First-principles data

Boltzmann equation in the hybrid HSE06 gives CdSnF6 [R-3] (remark: relaxed again to an a axis 8% longer than its try's) a share of the lattice thermal conductivity that is tunnelling between modes in HSE06 at 300 K of 27.74 %, a ratio of the best direction's lattice thermal conductivity to the worst's at 300 K by the Boltzmann equation in HSE06 of 1.23, a lattice thermal conductivity in its worst direction at 300 K by the Boltzmann equation in HSE06 of 1.12 W/(m K), a mean width of the phonons, as a share of their frequency, in HSE06 at 300 K of 7.6 % and a mean lattice thermal conductivity at 300 K by the Boltzmann equation in HSE06 of 1.20 W/(m K). HSEsol predicts that ScGaO3 [C2/m] has a calculated band gap of 5.37 eV. r2SCAN, with PBEsol+U's ε∞ predicts that tetragonal Ag$_2$MnGeSe$_4$ [No. 82] has a highest vibration at Γ, with the longitudinal shift of 271 cm⁻¹. r2SCAN meta-GGA predicts that orthorhombic Y$_4$BiS$_2$ [No. 63] has a density of 5.91 g/cm³, an energy above competing phases of 3 meV/atom, a cohesive energy of 5.15 eV/atom and a states at Fermi level of 0.31 per eV per atom.